DFT results

We ran MS0 on monoclinic ScBiAs₂Se₄Te₂ in Cm, no. 8 and found that its hole eff. mass (directional harmonic avg.) is 0.574 mₑ.
We ran optB88-vdW on Pb3Zn2Se5 in R3m and found that its hole eff. mass (directional harmonic avg.) is 0.551 mₑ.
When AsGaO2S in P4mm is calculated with GGA-PBEsol, the hole eff. mass (directional harmonic avg.) is 0.541 mₑ.
When tetragonal ordered In₀.₂₅Ga₀.₂₅Al₀.₅Sb in P-42m, no. 111 is calculated with GGA-PBEsol, the hole eff. mass (directional harmonic avg.) is 0.089 mₑ, the modulus of rigidity (Hill average) is 26.94 GPa, the Hill Young's modulus E_H is 68.59 GPa, the second-order elastic constant C11 is 75.85 GPa and the second-order elastic constant C12 is 38.14 GPa.
We ran r²SCAN+D3(BJ) on triclinic KAgCaSeS in P-1, no. 2 and found that its hole eff. mass (directional harmonic avg.) is 2.085 mₑ.
We ran r²SCAN+D4 on triclinic ordered CaBr₃.₅Cl₀.₅ in P1, no. 1 and found that its hole eff. mass (directional harmonic avg.) is 1.520 mₑ.
We ran r²SCAN+rVV10 on orthorhombic cadmium metatantalate in Imm2, no. 44 and found that its hole eff. mass (directional harmonic avg.) is 1.938 mₑ.
We ran SCAN on Cu2ThBr6 in P-31m (remark: doubtful) and found that its hole eff. mass (directional harmonic avg.) is 1.966 mₑ.
We ran GGA-PBEsol on Rb3Li2I5 in Immm and found that its hole eff. mass (directional harmonic avg.) is 0.822 mₑ, its modulus of rigidity (Hill average) is 7.44 GPa, its Hill Young's modulus E_H is 19.05 GPa, its Hill-averaged Poisson ratio is 0.280 and its longitudinal sound velocity v_l (polycrystalline) is 2.443 km/s.
When hexagonal Na₂LiSb in P6₃/mmc, no. 194 is calculated with GGA-PBEsol, the hole eff. mass (directional harmonic avg.) is 0.318 mₑ, the modulus of rigidity (Hill average) is 17.66 GPa, the Hill Young's modulus E_H is 42.29 GPa, the second-order elastic constant C11 is 53.44 GPa, the second-order elastic constant C12 is 11.89 GPa and the second-order elastic constant C13 is 7.72 GPa.
When MgP2O6 in P-31m is calculated with MS-PBEl, the hole eff. mass (directional harmonic avg.) is 2.873 mₑ.
We ran LDA on tetragonal BeCdSi₂P₄ in I-4, no. 82 and found that its hole eff. mass (directional harmonic avg.) is 0.300 mₑ.
We ran GGA-PBEsol on MgLu2HfO6 in R-3 (remark: doubtful) and found that its hole eff. mass (directional harmonic avg.) is 4.007 mₑ.
When triclinic Ba₃As₅PN₈O₆ in P1, no. 1 is calculated with r²SCAN, the hole eff. mass (directional harmonic avg.) is 1.984 mₑ, the maximum zone-centre vibrational frequency of the computational cell is 1089 1/cm and the ΔE_mix vs. P-3 Ba₃P₆N₈O₆ and P-3 Ba₃As₆N₈O₆ is 0.488 meV per atom.
We ran HSE on Li3Lu2ScPt3Sn3 in Imm2 (remark: doubtful) and found that its hole eff. mass (directional harmonic avg.) is 0.236 mₑ.
We ran LDA on trigonal HfSn₄S₃Se₇ in P3m1, no. 156 (remark: doubtful: the gap is so narrow that the bands may be inverted) and found that its hole eff. mass (directional harmonic avg.) is 0.239 mₑ.
We ran r²SCAN+rVV10+SOC on rhombohedral Li₂SnI₆ in R-3, no. 148 and found that its hole eff. mass (directional harmonic avg.) is 0.618 mₑ.
When rhombohedral NaGaIn₂Br₆ in R-3, no. 148 is calculated with r²SCAN, the hole eff. mass (directional harmonic avg.) is 1.942 mₑ.
When tetragonal Ag₂ZnCl₄ in I-4, no. 82 is calculated with WC, the hole eff. mass (directional harmonic avg.) is 2.352 mₑ.
We ran r²SCAN on monoclinic Sr₃Ca₅N₄Se in Cm, no. 8 and found that its hole eff. mass (directional harmonic avg.) is 0.667 mₑ.
When monoclinic ordered Mg₀.₅Cd₀.₅SiSbAs in C2, no. 5 is calculated with r²SCAN, the hole eff. mass (directional harmonic avg.) is 0.202 mₑ, the maximum zone-centre vibrational frequency of the computational cell is 362.7 1/cm and the ΔE_mix vs. I-4 MgCdSi₂As₄ and I-4 MgCdSi₂Sb₄ is 26.29 meV per atom.
When Cs2SrZn2S4 in C2/m is calculated with WC (remark: doubtful), the hole eff. mass (directional harmonic avg.) is 0.846 mₑ.
We ran LDA on rhombohedral ordered Ca₀.₅Sr₀.₅I₀.₅Cl₁.₅ in R3m, no. 160 and found that its hole eff. mass (directional harmonic avg.) is 1.237 mₑ.
When LaCu2BiO2Se2 in P4mm is calculated with r²SCAN (remark: doubtful), the hole eff. mass (directional harmonic avg.) is 1.020 mₑ.
We ran GGA-PBEsol on rhombohedral SnPb₃SeTe₃ in R3m, no. 160 (remark: doubtful: the gap is so narrow that the bands may be inverted) and found that its hole eff. mass (directional harmonic avg.) is 0.089 mₑ.
We ran LDA on monoclinic Ca₃Tl₃Se₂SCl₃ in Cm, no. 8 and found that its hole eff. mass (directional harmonic avg.) is 0.560 mₑ and its ΔE_mix vs. R3m CaTlSeCl and R3m CaTlSCl is -0.322 meV per atom.
When Ba4N2HCl in R-3m is calculated with vdW-DF3-opt2 (remark: doubtful), the hole eff. mass (directional harmonic avg.) is 1.541 mₑ.
When orthorhombic Ag₂HgSiS₂Se₂ in Fmm2, no. 42 is calculated with r²SCAN+SOC, the hole eff. mass (directional harmonic avg.) is 0.678 mₑ.
When monoclinic YScIn₂N₄ in P2/m, no. 10 is calculated with mBJ (remark: doubtful), the hole eff. mass (directional harmonic avg.) is 0.508 mₑ.
We ran GGA-PBEsol on rhombohedral Zn₆SeTe₅ in R3, no. 146 and found that its hole eff. mass (directional harmonic avg.) is 0.225 mₑ, its modulus of rigidity (Hill average) is 24.25 GPa, its Hill Young's modulus E_H is 62.95 GPa, its second-order elastic constant C11 is 86.54 GPa and its second-order elastic constant C12 is 38.60 GPa.
When tetragonal BeCN₂ in I-4m2, no. 119 is calculated with mTASK (remark: doubtful), the hole eff. mass (directional harmonic avg.) is 0.794 mₑ.
We ran GAM on trigonal ordered Rb₀.₅Na₀.₅ZnP in P-3m1, no. 164 and found that its hole eff. mass (directional harmonic avg.) is 0.231 mₑ, its modulus of rigidity (Hill average) is 22.47 GPa, its Hill Young's modulus E_H is 55.73 GPa, its second-order elastic constant C11 is 109.4 GPa and its second-order elastic constant C12 is 39.64 GPa.